Computed values

isolated neutral K–I atom pair, head-on approach along the lowest potential curve found, at the stated c.m. energy; scalar-relativistic CCSD(T) (remark: not checked against measurements); minimum approach distance at an energy of 1 eV: 2.170 Å; minimum approach distance at an energy of 3 eV: 2.062 Å; minimum approach distance at an energy of 10 eV: 1.830 Å; minimum approach distance at an energy of 30 eV: 1.515 Å; minimum approach distance at an energy of 100 eV: 1.174 Å; minimum approach distance at an energy of 300 eV: 0.871 Å
bare copper(111), reaction HfCp2Me2 → Hf(C5H5)Me2* + C5H5* (HfCp2Me2 = bis(cyclopentadienyl)dimethylhafnium), 0.88 nm² of surface per supercell; rev-vdW-DF2//r2SCAN+rVV10 (remark: not checked against measurements); reaction energy with the products still adsorbed, referenced to the separated reactants: -0.42 eV
Ir(CH3CH(CH2)CH3)F5(ad) + H(ad) → IrF5(ad) + CH3CH(CH3)CH3(ad) (IrAl(110) slab, Al/Ir termination); rev-vdW-DF2 (remark: this method puts whole depositions too far uphill; a bond is so stretched that an adsorbate may be little more than its pieces); ΔEr (each adsorbed species calculated separately): -0.46 eV
monoclinic ZrO2, space group P21/c, with La on 3.12% and Nb on 3.12% of cation sites, fully relaxed, single Zr30LaNbO64 SQS; DFT-r2SCAN; direction-averaged clamped-strain static permittivity: 21.1; lowest principal static κ at fixed strain: 17.1; intermediate principal value of the clamped static dielectric tensor: 22.1; maximum principal static dielectric constant, strain-clamped: 24.1
SiO2 on Si0.75Ge0.25(110) strained to Si, Si atom (bonded to 4 O at 1.57 to 1.81 Å; 0.0 Å from the defect's centre; 4.0 Å into the amorphous SiO2 from the interface) at a Si dangling bond (backed by three O) (charge +1; 4.0 Å into the amorphous SiO2 from the interface) in a stack; HSE06 ΔSCF (remark: atoms' shifts narrowly missed their lab check; one small model of the interface; atoms move off their sites; the frozen core made Si's shifts 12% too large in test molecules); Si 2p core-level shift (CLS) referenced to the same atom in the defect-free cell: 2.10 eV
amorphous ternary oxide containing gallium and zinc in a mole ratio of 1 to 5, O atom (bonded to 3 Zn; 3.86 Å from the defect) at an O vacancy (charge +2; the missing O was bonded to 4 Zn; nearest metals Zn at 1.9 Å, Zn at 2.4 Å, Zn at 2.7 Å, Zn at 2.8 Å and Ga at 3.1 Å); HSE06 on r2SCAN geometries (remark: such values missed their lab check; a learned potential made the glass; includes a lasting rearrangement of the glass); C_Q(¹⁷O): 5.01 MHz
bilayer of a-Al2O3 on top of a-InGaZn4O7, added N atom (bonded to 3 Al at 1.85 to 1.91 Å and 1 Zn at 2.04 Å; 2.4 Å into the amorphous Al2O3 from the interface) at an O vacancy with 2 N in place of 2 O beside it (charge 0; 1.3 Å into the amorphous Al2O3 from the interface) in a stack; r2SCAN ΔSCF on HSE06 geometries (remark: atoms' shifts narrowly missed their lab check; one small model of the interface; includes a wider rearrangement of the stack; atoms move off their sites); N 1s binding energy relative to the valence band maximum of amorphous InGaZn4O7, calibrated to one measured peak: 393.78 eV
gas-phase ZnCl2 + SiCl3 → ZnCl + SiCl4 abstraction transition state, doublet-state reaction; ωB97X-D3(BJ); absolute value of the imaginary frequency: 72 1/cm; d(Zn–Si) of the additional bond between the reactants: 2.50 Å; order of the additional zinc-silicon bond between the two reacting species from Mayer analysis: 0.50; Hirshfeld group charge Q of the atoms originating from the first reactant: 0.06 e; α minus β electron population on the first reactant's atoms: 0.53
a-SiO2 with OH coverage of 4.1 nm⁻², surface O atom (bonded to Si, and to Al of the adsorbate; 0.4 Å below the adsorbate-free surface's top heavy atom) beside reacted Al(NMe2)3 (turned into C6H20AlN3 (with H2 from the slab, on O)), 0.69 nm⁻² coverage; r2SCAN+rVV10 (remark: one small patch, and a learned potential made the glass; the surface is metastable, as it has a lower form; other products may be lower); bond distance R(O–Si): 1.59 Å; O–Al(ads) bond length: 1.71 Å
thermal ALD of Mo on Mo(110) using Mo(CH2CHCHCH2)3 and H2, doses: 10 Pa for 2 s then 100 Pa for 10 s, with 5 s purges; a mean-field microkinetic model on r2SCAN+rVV10//rev-vdW-DF2 (worse than guessing on published processes) (remark: this model missed its lab check; the precursor already loosens a ligand as it lands; the model has no sink for the precursor's carbon, so any that stays limits growth; no growth of Mo, with solid MoC favoured; that may be false, as this functional puts deposition too far uphill); net Mo deposition per ALD cycle at 200 °C: 0.00 atoms/nm²; net Mo deposition per ALD cycle at 300 °C: 0.0097 atoms/nm²; net Mo deposition per ALD cycle at 400 °C: 0.032 atoms/nm²
loss of one F atom from adsorbed CF2O to the Ru(0001) surface, leaving CFO* and F*; rev-vdW-DF2 (remark: this method missed its lab check); energy barrier for the surface reaction from the adsorbed initial state: 0.07 eV; saddle-point energy with respect to the gaseous reactant: -0.81 eV
gas-phase reaction CH3NHCN → CH3NCN + H; ωB97M(2)//PBE0-D3(BJ) (remark: not checked against measurements); molar enthalpy of reaction at 298 K: 385.3 kJ mol⁻¹
otherwise Cl-passivated Ge(001)-2×1 surface, reaction GaCl3(g) → GaCl2* + Cl* (dissociative adsorption) at the two atoms of one dimer (bare Ge and bare Ge), slab model with a 2.56 nm² lateral cell; HSE06-D3(BJ)//r2SCAN+rVV10 with a ωB97M-V cluster correction (remark: r2SCAN+rVV10 missed its lab check on barriers; a higher saddle may lie on the way; a lower path may exist; the saddle covers only a later part of the step); Ea (relative to the path's starting point): 0.01 eV; transition state energy with respect to the isolated reactants: -1.71 eV; reverse activation barrier Ea(rev): 0.10 eV
Cl-covered W(110) surface (atomic Cl adlayer), slab area 1.14 × 10⁻¹⁴ cm² per cell; optB88-vdW//rev-vdW-DF2 (remark: lies above a mixture of thinner and denser layers in rev-vdW-DF2); E_form per adsorbate (mean, 11.4 nm⁻², Cl2(g) reference): -2.21 eV
gas-phase reaction GaCl2(StBu) → GaCl2(SH) + Me2C=CH2; CCSD(T)//PBE0-D3(BJ) (remark: not checked against measurements); reaction enthalpy change, ΔH_rxn (298 K): 77.6 kJ mol⁻¹
FeSi-type RuSi (P213), interstitial Cl; r2SCAN with HSE06 band edges + a hydrogenic model with r2SCAN's band mass (remark: an unsure finite-size correction; a lower state may be missing; spin-orbit coupling matters here, and is left out; a level near a band edge may be too shallow; this method missed its lab check); (1+/0) CTL above the VBM: 0.73 eV; (1+/0) CTL below the CBM: 0.01 eV